Computed values

compound	case	functional	remark	result
oxygen vacancy in amorphous indium–gallium–zinc oxide (In:Ga:Zn atomic ratio 10:1:1)	O site coordinated to 3 In, mean of 8 sites	HSE06 hybrid DFT	a learned potential made the glass; not checked against measurements; the RPA puts such levels lower in energy; leaves out sites that trap nothing; some of its traps are shallow in r2SCAN, and may ionise in a larger cell	(+2/0) charge transition level below the conduction band minimum, after any downhill hop in each charge state -0.61 eV
self-trapped holes (a peroxide at charge +2) in amorphous In-Zn oxide (In:Zn = 2:1)	on atoms within a few Å of an O site at the top of the valence band, originally bonded to Zn at 1.91 Å, Zn at 2.13 Å, In at 2.14 Å, In at 2.18 Å	r2SCAN meta-GGA	a learned potential made the glass; not checked against measurements, and a related check on crystals missed; a single hole may be bound too weakly; one site in one model; the holes would rather be in the valence band	transition level ε(1+/0) measured down from the CBM 0.92 eV; transition level ε(1+/0) measured from the VBM -0.04 eV